{"compound": "loss of one H atom from adsorbed BHF2 to the Ru(0001) surface, leaving BF2* and H*", "method": "rev-vdW-DF2", "remark": "not checked against measurements", "reaction energy (each species adsorbed separately) [eV]": -0.13}
{"compound": "reaction Hf(N(CH3)2)2* + H* → Hf(N(CH3)2)* + HN(CH3)2* on Si-terminated HfSi(210) (axes b < c < a)", "method": "optB88-vdW//rev-vdW-DF2", "remark": "this method puts whole depositions too far uphill", "reaction energy (each species adsorbed separately) [eV]": 0.67}
{"compound": "the reaction Mo(OH)* → MoO* + H* on Mo/N-terminated β-Mo2N(001)", "method": "RPBE//rev-vdW-DF2", "remark": "this method puts whole depositions too far uphill", "reaction energy (each species adsorbed separately) [eV]": -0.16}
{"compound": "bare TiN(100)", "system": "reaction SiMe2(NMe2)2 → SiMe2(NMe2)* + NMe2* (dissociative adsorption), 1.16 nm² cell", "method": "r2SCAN+rVV10", "remark": "not checked against measurements", "reaction energy (from the separated reactants to the product) [eV]": -1.26, "reaction energy (from the separated reactants to the product, at the best site found) [eV]": -1.37}
{"compound": "β-Si3N4(0001) with surface densities of 6.0 NH2/nm² and 6.0 NH/nm²", "system": "etch step (*N)2SiF2 + FNO(g) → (*N)SiF3 + *N(NO) (FNO breaking the Si-N back bond; once the site has reacted with 1 HF; the site also has a dative bond to *NH2), 1.50 nm² slab cell", "method": "r2SCAN+rVV10", "remark": "not checked against measurements; other bonds change too", "reaction energy (from the separated reactants to the product, at the best site found) [eV]": -0.90}
{"compound": "SiO2(101) (α-cristobalite, 4.9 single silanols/nm²)", "system": "reaction O-GaMe2* + O → O-GaMe(CH2)* + OH (hydrogen abstraction by a radical; following O-H* + GaMe3 → O-GaMe2* + CH4; the grafted Ga is bonded to one O and one OH of the surface), A_cell = 1.63 nm²", "method": "HSE06-D3(BJ)//r2SCAN+rVV10", "remark": "not checked against measurements", "reaction energy (from the separated reactants to the separated products) [eV]": -0.04, "reaction energy (from the separated reactants to the adsorbed products, before desorption) [eV]": -0.32, "desorption energy of the gaseous product [eV]": 0.28}
{"compound": "the reaction Al(CH3CH(CH2)CH3)(Me-amd)* → Al(Me-amd)* + CH3CH(CH2)CH3* on Al-terminated θ-CuAl2(001)", "system": "Me-amd: N,N'-dimethylacetamidinate", "method": "RPBE//rev-vdW-DF2", "remark": "this method puts whole depositions too far uphill", "reaction energy (each species adsorbed separately) [eV]": 0.23}
{"compound": "Al(CH3)3Cl_ads + MoO2Cl_ads → Al(CH3)2Cl_ads + MoO2(CH3)Cl_ads over Mo(111)", "method": "rev-vdW-DF2", "remark": "this method puts whole depositions too far uphill", "reaction energy (each species adsorbed separately) [eV]": -1.17}
{"compound": "step in which adsorbed Rh(CH2CHCH2)3 and adsorbed O react to give adsorbed Rh(CH2CHCH2)2(CH2CHCH) and adsorbed OH on Rh(111)", "method": "rev-vdW-DF2", "remark": "this method puts whole depositions too far uphill", "reaction energy (each species adsorbed separately) [eV]": -2.07}
{"compound": "amorphous HfO2 with 6.7 OH per nm²", "system": "reaction O-[C4H12NSi]* + Hf(NMe2)4 → O-Hf(NMe2)3* + [C4H12NSi]NMe2 (Hf(NMe2)4 = tetrakis(dimethylamido)hafnium) at a full inhibitor layer of bis(dimethylamino)dimethylsilane (bound by SiMe2(NMe2)2 + H* → SiC4H12N* + C2H7N; 1.7 per nm²), less one molecule per cell,, 1.19 nm² cell", "method": "HSE06-D3(BJ)//r2SCAN+rVV10", "remark": "not checked against measurements; one patch of a glass that a learned potential made; other bonds change too", "reaction energy (from the separated reactants to the adsorbed products) [eV]": -1.49}
{"compound": "Ir(C2H4)2(ads) → Ir(C2H4)(ads) + C2H4(ads) on IrSi(011) with Si termination, axes b < a < c", "method": "optB88-vdW//rev-vdW-DF2", "remark": "this method puts whole depositions too far uphill", "reaction energy (each species adsorbed separately) [eV]": 0.09}
{"compound": "elementary step *EtCp → *cyclo[C(CHCH3)CHCHCHCH] + *H over Ir(111)", "method": "RPBE//rev-vdW-DF2", "remark": "not checked against measurements", "reaction energy (each species adsorbed separately) [eV]": -0.36}
{"compound": "bare W(110) slab", "system": "reaction [C4H3N]H* + MoCl5 → [C4H3N]MoCl4* + HCl at a full inhibitor layer of pyrrole (bound by pyrrole → C4H4N* + ½ H2; 4.7 per nm²), in-plane cell area 1.48 nm²", "method": "optB88-vdW//r2SCAN+rVV10", "remark": "not checked against measurements", "reaction energy (from the separated reactants to the adsorbed products) [eV]": -1.12}
{"compound": "splitting of adsorbed Ta(NH)F into adsorbed TaNF and one hydrogen adatom on the nitrogen-terminated (10-11) plane of epsilon-phase TaN", "method": "rev-vdW-DF2", "remark": "this method puts whole depositions too far uphill", "reaction energy (each species adsorbed separately) [eV]": -0.78}
{"compound": "CH3CH2CH* -> CH3CH2C* + H* on δ-Ni2Si(100) with Ni termination, in the b < a < c setting", "method": "RPBE//rev-vdW-DF2", "remark": "not checked against measurements", "reaction energy (each species adsorbed separately) [eV]": 0.42}
{"compound": "the reaction SiCl2N(C(CH3)(NCH3))(CH3)* → Me-amd* + SiCl2* on Si-terminated MnP-type RhSi(011) (axes b < a < c)", "system": "Me-amd: N,N'-dimethylacetamidinate", "method": "RPBE//rev-vdW-DF2", "remark": "not checked against measurements", "reaction energy (each species adsorbed separately) [eV]": -0.38}
{"compound": "splitting of adsorbed cyclo[CH(SiI)CHCHCHCH] into surface-bound Cp and SiI fragments on the PtSi(011) slab terminated by silicon (cell edges b < a < c)", "method": "RPBE//rev-vdW-DF2", "remark": "not checked against measurements", "reaction energy (each species adsorbed separately) [eV]": 0.20}
{"compound": "fragmentation of surface-bound Ni(cyclo[C(CHCH3)CHCHCHCH]) into Ni and cyclo[C(CHCH3)CHCHCHCH] adsorbates on the (110) face of NiAl (Al/Ni-terminated)", "method": "rev-vdW-DF2", "remark": "this method puts whole depositions too far uphill", "reaction energy (each species adsorbed separately) [eV]": 1.04}
{"compound": "the reaction Ni(dmap)2* → Ni(CH3N(CH3)CHCH(CH3)O)(dmap)* + H* on Ni/Si-terminated NiSi(111)", "system": "dmap: 1-dimethylamino-2-propoxide", "method": "rev-vdW-DF2", "remark": "this method puts whole depositions too far uphill", "reaction energy (each species adsorbed separately) [eV]": -1.80}
{"compound": "bare Cu(111)", "system": "reaction BuSH → SH* + C4H9* (BuSH = butanethiol), 0.88 nm² cell", "method": "r2SCAN+rVV10", "remark": "not checked against measurements", "reaction energy (from the separated reactants to the adsorbed products, with the surface annealed) [eV]": -1.34}
{"compound": "SiClN(CH3)2* → N(CH3)2* + SiCl* on the Si-terminated C49-TiSi2(021) surface (a < c < b)", "method": "rev-vdW-DF2", "remark": "not checked against measurements", "reaction energy (each species adsorbed separately) [eV]": -0.41}
{"compound": "hydrogenated amorphous silicon carbonitride (SiCN:H) with 39% H (modelled as Si36N22C28H54)", "system": "reaction Si-CH3 + H2S → Si-SH + CH4 of one molecule with one Si-CH3 bond, at one 1.87 Å bond picked for a low product, with the attacked Si bonded to 2 N and 2 C, and the leaving C to 3 H and 1 Si at angles of 109°, 110° and 114° to the bond", "method": "r2SCAN on r2SCAN+rVV10 geometries", "remark": "the same calculation in r2SCAN+rVV10 missed its lab check on reaction energies; the glass is a bond-switching model", "reaction energy (from the free gas and the empty glass, with the by-product removed to the gas, negative if favourable) [eV]": -1.00}
{"compound": "a-InGaZnO4 slab with 6.9 surface OH per nm²", "system": "reaction O-H* + HfCl4 → O-HfCl3* + HCl, in-plane cell area 1.16 nm²", "method": "HSE06-D3(BJ)//r2SCAN+rVV10", "remark": "not checked against measurements; one patch of a glass that a learned potential made; the slab has a lower form", "reaction energy (from the separated reactants to the adsorbed products) [eV]": -2.01, "reaction energy (from the separated reactants to the separated products) [eV]": -1.51, "desorption energy of the gaseous product [eV]": 0.50}
{"compound": "fluorinated α-Al2O3(0001) with 15.3×10¹⁴ F/cm²", "system": "ligand transfer F* + SiCl2(CH3)2 → Cl* + SiFCl(CH3)2, which hands Cl to a top Al atom (originally bonded to 3 O and 3 F), 1.37 nm² slab cell", "method": "HSE06-D3(BJ)//r2SCAN+rVV10", "remark": "not checked against measurements; a surface atom is also pulled from its site", "reaction energy (from the separated reactants to the adsorbed products, before desorption) [eV]": 1.44}